DFT results

According to PBEsol+SOC, WPd$_{2}$ intermetallic (Immm) has a density of states within about 0.2 eV of the Fermi energy of 0.568 states/eV per atom.

At the r2SCAN-L level, 1T-PdSe$_{2}$ (external pressure of 5 GPa) shows a density of states within about 0.2 eV of the Fermi energy of 0.410 states/eV per atom.

At the HSE06 level, Zr$_{6}$AlO (zirconium aluminum oxide) (R$\bar{3}$) shows a density of states within about 0.2 eV of the Fermi energy of 0.600 states/eV per atom.

At the r²SCAN level, ZrTi$_{2}$RuN$_{4}$ (zirconium titanium ruthenium nitride) (R3m) shows a density of states within about 0.2 eV of the Fermi energy of 0.244 states/eV per atom.

According to LDA, ordered Hf$_{0.5}$Ti$_{0.5}$Se$_{2}$ (P2/m) has a density of states within about 0.2 eV of the Fermi energy of 0.261 states/eV per atom.

According to SCAN, NiZnAl intermetallic (P4$_{2}$/mmc) has a density of states within about 0.2 eV of the Fermi energy of 0.349 states/eV per atom.

At the r2SCAN+SOC level, CoNi$_{2}$Ga intermetallic (P4/mmm) shows a density of states within about 0.2 eV of the Fermi energy of 0.587 states/eV per atom, a max. atomic spin moment m$_{s}$ of 1.778 Bohr magnetons and a maximum absolute local orbital moment of 0.077 Bohr magnetons.

At the revTPSS level, PtPd intermetallic (P$\bar{6}$m2) shows a density of states within about 0.2 eV of the Fermi energy of 1.975 states/eV per atom and an average v$_{F}$ of 2.831 10⁵ m/s.

According to MN12-SX, L1₂-ordered Pd$_{3}$Ag ((001) plane strained biaxially by -1.5%) has a density of states within about 0.2 eV of the Fermi energy of 0.590 states/eV per atom.

At the rVV10 level, V$_{2}$AlC (vanadium aluminum carbide) (R$\bar{3}$m) shows a density of states within about 0.2 eV of the Fermi energy of 0.890 states/eV per atom, an average v$_{F}$ of 2.335 10⁵ m/s and a total energy with respect to the P63/mmc structure of 91.05 meV per atom.

At the PBEsol level, AgInSn$_{2}$ intermetallic (P4/mmm) (shear strain of +2.25% between the [100] and [001] directions) shows a density of states within about 0.2 eV of the Fermi energy of 0.388 states/eV per atom, an average v$_{F}$ of 9.518 10⁵ m/s, a strain energy E$_{s}$ of -0.164 meV per atom and a σ$_{shear}$ of 0.018 GPa.

According to MS1, BaCaMg intermetallic (I4mm) ((110) plane strained biaxially by +2%) has a density of states within about 0.2 eV of the Fermi energy of 1.112 states/eV per atom, an average v$_{F}$ of 3.243 10⁵ m/s, a strain energy E$_{s}$ of 3.244 meV per atom and an avg. in-plane stress (+ = tension) of 0.682 GPa.

At the BEEF-vdW level, In$_{5}$Al intermetallic (C2/m) (at the lattice parameters of In$_{5}$Sn) shows a density of states within about 0.2 eV of the Fermi energy of 0.461 states/eV per atom.

At the LDA level, Ca$_{2}$ScSe$_{3}$ (calcium scandium selenide) (Immm) (at the lattice parameters of Ca$_{2}$LaSe$_{3}$) shows a density of states within about 0.2 eV of the Fermi energy of 0.542 states/eV per atom.

At the MS0 level, trigonal Pt3SSe4Te (P3m1) (+2% (0001) biaxial strain) shows a density of states within about 0.2 eV of the Fermi energy of 0.288 states/eV per atom.

According to optB88-vdW, Mg4IrCuIn2 (P-6m2) has a density of states within about 0.2 eV of the Fermi energy of 0.373 states/eV per atom.

According to r2SCAN+rVV10, Ta$_{5}$V intermetallic (P4/mmm) has a density of states within about 0.2 eV of the Fermi energy of 1.403 states/eV per atom.

According to PBEsol+SOC, LiRh$_{2}$NiC (lithium rhodium nickel carbide) (P4/mmm) has a density of states within about 0.2 eV of the Fermi energy of 0.849 states/eV per atom.

At the AM05 level, Sc$_{2}$RuGa intermetallic (P4/mmm) (external pressure of 1.5 GPa) shows a density of states within about 0.2 eV of the Fermi energy of 0.405 states/eV per atom and an average v$_{F}$ of 5.093 10⁵ m/s.

According to PBEsol, ZnRh2In (Fm-3m) (on the lattice of FeRh2In) has a density of states within about 0.2 eV of the Fermi energy of 0.318 states/eV per atom and an average v$_{F}$ of 6.752 10⁵ m/s.

According to r²SCAN, HfLi intermetallic (P4/nmm) has a density of states within about 0.2 eV of the Fermi energy of 0.544 states/eV per atom, an isotropically averaged Drude plasma energy of 3.571 eV, a Drude ħω_p (ab-plane component) of 3.719 eV, a Drude plasma frequency for light polarized along c of 3.255 eV, an orientation-averaged ρλ product of 18.48 10⁻¹⁶ Ω m² and an ab-plane ρ × λ of 18.18 10⁻¹⁶ Ω m².

At the WC level, CuHf$_{2}$As$_{3}$ (copper hafnium arsenide) (P$\bar{4}$m2) shows a density of states within about 0.2 eV of the Fermi energy of 0.385 states/eV per atom.

At the HSE06 level, SrPtSb$_{2}$ (strontium platinum antimonide) (Cmmm) shows a density of states within about 0.2 eV of the Fermi energy of 0.135 states/eV per atom, a Voigt–Reuss–Hill shear modulus of 24.65 GPa, a Hill-averaged Young's modulus of 64.71 GPa, an isotropic Poisson ratio (VRH) of 0.312, a longitudinal sound velocity v$_{l}$ (polycrystalline) of 3.355 km s⁻¹ and a speed of sound (shear waves, polycrystal) of 1.752 km s⁻¹.

At the revTPSS level, ordered W$_{0.375}$Mo$_{0.625}$ (Im$\bar{3}$m) (at the lattice parameters of Nb$_{3}$Mo$_{5}$) shows a density of states within about 0.2 eV of the Fermi energy of 0.564 states/eV per atom.

According to r²SCAN, InGeTe$_{2}$ (R$\bar{3}$m) (+3% biaxial strain in (0001), no Poisson relaxation) has a density of states within about 0.2 eV of the Fermi energy of 0.439 states/eV per atom, an average v$_{F}$ of 7.171 10⁵ m/s, an isotropically averaged Drude plasma energy of 4.920 eV, a Drude ħω_p (ab-plane component) of 4.804 eV, a Drude plasma frequency for light polarized along c of 5.142 eV and an orientation-averaged ρλ product of 16.54 10⁻¹⁶ Ω m².

According to WC, MgSn5 (P-62m) has a density of states within about 0.2 eV of the Fermi energy of 0.495 states/eV per atom.

According to optB88-vdW, Ti$_{4}$Ru$_{3}$Cu intermetallic (Pmmm) (at the lattice parameters of Ti$_{4}$Co$_{3}$Cu) has a density of states within about 0.2 eV of the Fermi energy of 0.601 states/eV per atom.

At the HSEsol level, BaSrIrGa intermetallic (R3m) shows a density of states within about 0.2 eV of the Fermi energy of 0.653 states/eV per atom and an average v$_{F}$ of 3.270 10⁵ m/s.

At the HSE06 level, Rh$_{3}$Mg$_{2}$In intermetallic (P4/mmm) shows a density of states within about 0.2 eV of the Fermi energy of 0.324 states/eV per atom.

At the PBEsol level, In3Al2N3As2 (R3m) (at 1.5 GPa) shows a density of states within about 0.2 eV of the Fermi energy of 0.184 states/eV per atom.

According to r²SCAN, Sc3Ni2Zn (P4/mmm) (+2.4% biaxial strain in the (100) plane) has a density of states within about 0.2 eV of the Fermi energy of 0.665 states/eV per atom, a strain energy E$_{s}$ of 9.473 meV per atom and an avg. in-plane stress (+ = tension) of 3.741 GPa.

At the r2SCAN+SOC level, LaIr$_{2}$In$_{2}$ intermetallic (I4/mmm) shows a density of states within about 0.2 eV of the Fermi energy of 0.516 states/eV per atom.